Calculated properties

Calculations on AlCoMn2 (F-43m, No. 216) with r²SCAN+rVV10 (remark: doubtful: the run may have ended in a false, metastable or unconverged electronic or spin state) yield a net magnetic moment μ of 2.0 μB/atom. As measured, AlCoMn2 (F-43m) has a saturation moment per atom of 0.5 μB (inverse Heusler).

Calculations on Sc2NiSiO6 (R-3, No. 148) with PBEsol+U yield a net magnetic moment μ of 0.2 μB/atom.